Simulation summary

initially bare Ge(100), with buckled dimers (p(2×2)), after adsorbing 3.1 H per nm², 1.28 nm² cell by r²SCAN+rVV10 -> mean net atomic charge (Bader) before modification, surface Ge that gains 1 added H neighbors 0.07 e, q_Ge from Bader analysis, averaged over surface Ge with 1 bonded added H, after modification 0.32 e, mean Ge–Ge back-bond length before modification, for back bonds that stay intact, surface Ge bonded to 1 of the added H 2.500 angstrom, ⟨d(Ge–Ge)⟩ of the intact back bonds after modification for surface Ge bonded to 1 of the added H atoms 2.467 angstrom
amorphous Si3N4, surface groups: 4.3 NH2/nm² + 4.3 NH/nm², reaction [C2H3O2]* + HfCp(NMe2)3 → NMe2* + [C2H3O2]Hf(C5H5)(NMe2)2 (HfCp(NMe2)3 = (cyclopentadienyl)tris(dimethylamido)hafnium) at a full inhibitor layer of acetic acid (bound by AcOH + NH2* → C2H3O2* + NH3; 4.3 per nm²), 1.16 nm² of surface per supercell by rev-vdW-DF2//r²SCAN+rVV10 (remark: not checked against measurements; a higher saddle may lie on the way; its edge-sharing tetrahedra may be unusually reactive; one patch of a glass that a learned potential made; the slab has a lower form) -> apparent barrier (transition state vs. separated reactants) 2.75 eV, activation barrier relative to the adsorbed state 3.51 eV
wurtzite ZnO, Cu on the Zn site neighboring N on the O site, charge +2, spin 1, about Cs symmetry, nucleus: O with 1 N at 1.36 Å and 2 Zn at 2.11 Å, 1.36 Å from the atom with the most spin by HSE -> ¹⁷O A-tensor eigenvalue of smallest magnitude -7.81 MHz, intermediate-magnitude principal value of the ¹⁷O hyperfine tensor 9.65 MHz, oxygen-17 hyperfine interaction tensor eigenvalue farthest from zero -40.6 MHz, core spin-polarisation contribution to A_iso(¹⁷O) 16.5 MHz
titanium substituting for hafnium near the interface of amorphous HfO2 on amorphous SiO2, a-HfO2 side, 0.4 Å from interface 2, site with 7 O nearest neighbors by r²SCAN (remark: one site in one model; not converged with the cell's size; the same calculation in HSE06 missed its lab check) -> U_eff (q = -1) 1.22 eV
hydroxylated (-111) facet of m-HfO2 bearing 2.3 terminal and 2.3 bridging OH groups plus 2.3 adsorbed H2O per nm², surface Hf atom (bonded to 6 O; 2.1 Å below the surface's top heavy atom; one of 3 alike) by HSE06 ΔSCF on r²SCAN+rVV10 geometries (remark: its lab check passed, but had no case like this; its calibration, in a metal, may not carry over; less sure for a transition metal in a compound) -> Hf 4f7/2 core ionization energy (vacuum-level reference, calibrated using one measured peak) 21.13 eV
AlHMe2 adsorbed on bare TiN(100), molecularly adsorbed at 0.86 per nm² by vdW-DF2 (remark: the same calculation in r2SCAN+rVV10 missed its lab check; counts from the monomer, though the vapour can be largely dimers) -> electronic adsorption energy ΔE_ads, exothermic negative -1.82 eV
α-AlF3(01-12) with a single AlF3 ad-unit, reaction Al* + 3 F* + Hacac(g) → AlF2(acac)(g) + HF(g) at the added Al atom (originally bonded to 5 F), periodic surface cell, 1.92 nm² in area by HSE06-D3(BJ)//r²SCAN+rVV10 (remark: r2SCAN+rVV10 missed its lab check on which materials etch) -> overall reaction energy per atom removed 2.00 eV
exchange reaction B(CH3)3(g) + AlCl3(g) → BCl(CH3)2(g) + Al(CH3)Cl2(g) by PBE0-D3(BJ)//ωB97X-D3(BJ) (remark: not checked against measurements; the saddle lies below the separated products) -> activation enthalpy at 298 K relative to the separated reactants on the singlet surface 12.6 kJ mol⁻¹
first transition state in the aqueous cleavage of the Si-N bond of Si(NH2)3-NH2 (a cluster model of silicon nitride) by acid hydrolysis with H3O⁺, 3 further explicit waters, etchant at 1 mol/L, associative path; at this point: Si-O forms by B3LYP-D4/C-PCM -> distance between the central Si and the leaving N 1.906 angstrom, imag. freq. (abs. value) 110 1/cm, incipient Si–O bond length 2.403 angstrom, bond angle between the attacking and departing groups 171 deg
non-crystalline InGaZnO4, O atom (bonded to 2 In and 1 Ga; 3.15 Å from the defect) at an O vacancy (charge 0; the missing O was bonded to 2 In and 1 Ga; nearest metals In at 1.4 Å, Ga at 1.7 Å, In at 2.2 Å, Ga at 3.7 Å and Ga at 3.7 Å) by LAK on r²SCAN geometries (remark: such values missed their lab check; a learned potential made the glass) -> ¹⁷O NMR quadrupolar coupling parameter C_Q 2.32 MHz
gaseous RuOF, N2 bath gas at 100 Pa, reactant at 10 Pa by unimolecular rate theory on r²SCAN-D4//PBE0-D3(BJ) (remark: the same calculation in ωB97M-V missed its lab check on main-group rates; the fastest channel needs a change of spin, so may be far slower; a ground state's spin is unsure; spin-orbit coupling is treated only roughly) -> log10 of the upper limit to the total single-step unimolecular decomposition rate in s⁻¹ at 100 °C -51.2, log10 of the upper limit to the total single-step unimolecular decomposition rate in s⁻¹ at 200 °C -38.4, log10 of the upper limit to the total single-step unimolecular decomposition rate in s⁻¹ at 300 °C -30.0, log10 of the upper limit to the total single-step unimolecular decomposition rate in s⁻¹ at 400 °C -24.2
the gas-phase ligand exchange MoCl4 + SiH2I2 → MoCl3I + SiH2ClI by ωB97X-D3(BJ) -> reacting Mo-Cl bond length in reactant 1 2.22 angstrom, Mayer bond order of the first reactant's reacting molybdenum–chlorine bond 1.12, q(Mo) (Hirshfeld, reactant 1) 0.61 e, Si–I bond length (reacting bond, second reactant) 2.41 angstrom, Mayer bond order in reactant 2 of the Si–I bond involved in the reaction 1.18, net atomic charge of Si in the second reactant from Hirshfeld analysis 0.24 e
borophosphosilicate glass with three B and two P to 14 Si (modelled as Si28B6P4O75), reaction Si-O + HF → Si-F + H-O of one molecule with one Si-O bond, at one 1.61 Å bond picked as typical, with the attacked Si bonded to 4 O, and the leaving O to 2 Si at an angle of 150° to the bond by r²SCAN+rVV10 (remark: the glass is a bond-switching model) -> ZPVE contribution to the reactant-complex energy (w.r.t. the infinitely separated molecule and glass) 0.07 eV, ΔZPE‡ relative to the separated gas molecule and glass host 0.02 eV, ΔZPE of reaction (vs. free molecule + bare glass) 0.09 eV
gaseous InH3(SMe2), name: (dimethyl sulfide)trihydridoindium by ωB97X-D3(BJ) -> shortest central atom–ligand distance d(In–H) 1.731 angstrom, longest center-to-ligand In–H distance 1.742 angstrom, In–S interatomic distance 2.669 angstrom, smallest ∠(H–In–H) 118 deg, widest angle at indium between two In–H bonds 120 deg, smallest H–In–S bond angle 92 deg
Cl at the (11-21)[1-100] symmetric tilt grain boundary in hcp Ru, sitting substitutionally on Ru positions, solute excess counted as 1.19 solute atoms per nm² by PBEsol + Landauer transport (remark: the same calculation in r2SCAN missed its lab check on pure metals' clean boundaries) -> increase in resistance-area product over the clean boundary 0.105 fΩ m², RA 0.503 fΩ m², average reflection probability R 44.0 %, Landauer–Büttiker conductance per unit area 0.8741 ×10¹⁵ S/m²
WSi2 (I4/mmm, #139), interstitial Al atom by optB86b-vdW on r²SCAN geometries (remark: not checked against measurements; may not be converged with the cell's size; it pushes an atom of Si off its site) -> dissolution energy of Al, referenced to bulk Al 5.65 eV